{"compound": "MnP-type NiSi", "method": "DFT (PBE)", "density of states within about 0.2 eV of the Fermi energy [states/eV per atom]": 0.251}
{"compound": "GdCo₃B₂", "space_group": "P6/mmm", "system": "-1.5% strain applied along the [0001] axis", "method": "r2SCAN meta-GGA", "density of states within about 0.2 eV of the Fermi energy [states/eV per atom]": 0.335, "spin polarisation in the vicinity of the Fermi level [%]": -4.56, "largest local magnetic moment (spin contribution) [Bohr magnetons]": 6.760}